ordered W<sub>0.5</sub>Mo<sub>0.5</sub>Se<sub>2</sub> (space group P-6m2, no. 187), chromium at the molybdenum position, -1.2% biaxial strain in the (0001) plane, 1/4 doping
functional: PET-OMat-S+D3(BJ) (machine-learned potential)
ΔE<sub>sub</sub>: 0.60 eV

body-centered cubic Nb, vanadium at a substitutional site, site fraction 1/32
functional: PBEsol
remark: doubtful
ΔE<sub>sub</sub>: 0.22 eV

FeNiB<sub>2</sub> (space group Pmn2<sub>1</sub>, no. 31), carbon at the boron position (next to 2 B, 3 Fe and 4 Ni), site fraction 1/16
functional: r2SCAN+rVV10
remark: doubtful: it includes the strain energy of another functional's geometry
ΔE<sub>sub</sub>: 1.58 eV

ordered Ge<sub>0.0625</sub>Si<sub>0.9375</sub> (space group Cm, no. 8), indium at the silicon position (site 3 of 15), site fraction 1/45
functional: PBE
remark: doubtful: it includes the strain energy of another functional's geometry
ΔE<sub>sub</sub>: 0.91 eV

ordered In₀.₂Ga₀.₂Al₀.₆As (space group R3m), Al-site Ge (site 3 of 3), 1/12 substitution
functional: PET-OMAD-S (machine-learned potential)
ΔE<sub>sub</sub>: 1.12 eV

Ga2NP (space group P3m1), S substituting for N (site 1 of 2), 1 in 8
functional: PBEsol
ΔE<sub>sub</sub>: -0.38 eV

maslovite (PtBiTe), selenium at the tellurium position, site fraction 1/8
functional: LDA
remark: doubtful: it includes the strain energy of another functional's geometry
ΔE<sub>sub</sub>: 0.04 eV

ordered Sn<sub>0.125</sub>Ge<sub>0.875</sub> (space group Amm2, no. 38), antimony at the tin position, site fraction 1/4
functional: PBE
ΔE<sub>sub</sub>: 0.33 eV

Ti<sub>3</sub>CN<sub>2</sub> (space group P-3m1, no. 164), zirconium at the titanium position (next to 6 N), site fraction 1/12
functional: r²SCAN
ΔE<sub>sub</sub>: 0.34 eV

Zn<sub>3</sub>S<sub>2</sub>Se (space group R3, no. 146), aluminum at the zinc position (site 4 of 4), site fraction 1/12
functional: SevenNet-0 (machine-learned potential)
ΔE<sub>sub</sub>: -0.22 eV

Ga<sub>2</sub>AlAs<sub>3</sub> (space group Imm2, no. 44), zinc at the gallium position, site fraction 1/10
functional: PBE
remark: doubtful: it includes the strain energy of another functional's geometry
ΔE<sub>sub</sub>: 1.06 eV

LaPt<sub>3</sub>Si (space group Pmm2, no. 25), germanium at the silicon position, site fraction 1/6
functional: PET-MAD-S 1.6 (machine-learned potential)
ΔE<sub>sub</sub>: 0.80 eV

ordered Ge<sub>0.5</sub>Si<sub>0.5</sub>O<sub>2</sub> (space group C222<sub>1</sub>, no. 20), nitrogen at the oxygen position (site 1 of 2), site fraction 1/16
functional: WC
remark: doubtful: it includes the strain energy of another functional's geometry
ΔE<sub>sub</sub>: 4.55 eV

ordered MoSe<sub>0.5</sub>Te<sub>1.5</sub> (space group P3m1, no. 156), bismuth at the selenium position, site fraction 1/4
functional: LDA
remark: doubtful: it includes the strain energy of another functional's geometry
ΔE<sub>sub</sub>: 1.81 eV

HfTi2N3 (space group P-3m1), B substituting for N (next to 3 Hf and 3 Ti), 1 in 12
functional: PBE
remark: doubtful
ΔE<sub>sub</sub>: 2.35 eV

trigonal Se, arsenic at a substitutional site, site fraction 1/27
functional: r2SCAN+rVV10
remark: doubtful: it includes the strain energy of another functional's geometry
ΔE<sub>sub</sub>: 0.48 eV

ordered Si<sub>0.5</sub>Ge<sub>0.5</sub> (space group Pm, no. 6), aluminum at the silicon position (next to 4 Ge), site fraction 1/16
functional: PET-OMAD-S (machine-learned potential)
ΔE<sub>sub</sub>: 0.28 eV

ullmannite NiSbS, iron at the nickel position, site fraction 1/8
functional: PET-OMat-S (machine-learned potential)
ΔE<sub>sub</sub>: 0.14 eV

zinc-blende GaAs (space group F-43m), Fe substituting for Ga, 1 in 27
functional: PET-OMat-S+D3(BJ) (machine-learned potential)
ΔE<sub>sub</sub>: 1.61 eV

NbWS<sub>4</sub> (space group P-6m2, no. 187), tantalum at the niobium position, site fraction 1/4
functional: vdW-DF
remark: doubtful: it includes the strain energy of another functional's geometry
ΔE<sub>sub</sub>: 0.00 eV

W3GeSi5 (space group Cm), In substituting for Si (site 5 of 5), 1 in 15
functional: PET-OMat-S (machine-learned potential)
ΔE<sub>sub</sub>: 2.33 eV

ordered Mg<sub>0.5</sub>Zn<sub>0.5</sub>O (space group P3m1, no. 156), indium at the zinc position, site fraction 1/9
functional: BLYP
remark: doubtful: it includes the strain energy of another functional's geometry
ΔE<sub>sub</sub>: 1.64 eV

Mo<sub>3</sub>InSe<sub>3</sub> (space group P6<sub>3</sub>/m, no. 176), antimony at the molybdenum position, site fraction 1/12
functional: SevenNet-0 (machine-learned potential)
ΔE<sub>sub</sub>: 1.21 eV

hexagonal ZnS, arsenic at the sulfur position, site fraction 1/18
functional: r2SCAN+SOC
remark: doubtful: it includes the strain energy of another functional's geometry
ΔE<sub>sub</sub>: 2.89 eV

CaGeN<sub>2</sub> (space group I-42d, no. 122), antimony at the germanium position, site fraction 1/8
functional: PBE+D3(BJ)
remark: doubtful: it includes the strain energy of another functional's geometry
ΔE<sub>sub</sub>: 2.75 eV

Sc<sub>3</sub>YAl<sub>2</sub>N<sub>6</sub> (space group C2, no. 5), magnesium at the aluminum position (6-fold site), site fraction 1/6
functional: PBE
ΔE<sub>sub</sub>: 1.27 eV

Sc3BIn (space group R-3m), N substituting for B, 1 in 7
functional: r²SCAN
ΔE<sub>sub</sub>: -4.17 eV

Mg<sub>2</sub>AlN<sub>2</sub>I (space group I-4m2, no. 119), cobalt at the magnesium position (4-fold site), site fraction 1/10
functional: PBEsol
ΔE<sub>sub</sub>: 3.11 eV

BaH<sub>2</sub> (space group Pnma, no. 62), lanthanum at the barium position, site fraction 1/8
functional: LDA
ΔE<sub>sub</sub>: 0.40 eV

tetragonal perovskite SrHfO<sub>3</sub>, calcium at the strontium position, site fraction 1/6
functional: PET-OMat-S (machine-learned potential)
ΔE<sub>sub</sub>: 0.27 eV

ordered In<sub>0.2</sub>Ga<sub>0.8</sub>Sb (space group Cm, no. 8), zinc at the gallium position (site 2 of 4), site fraction 1/12
functional: SevenNet-0 (machine-learned potential)
ΔE<sub>sub</sub>: 0.03 eV

ordered GaP<sub>0.75</sub>As<sub>0.25</sub> (space group Amm2, no. 38), germanium at the gallium position (next to 2 As and 2 P), site fraction 1/16
functional: PBEsol
ΔE<sub>sub</sub>: 1.46 eV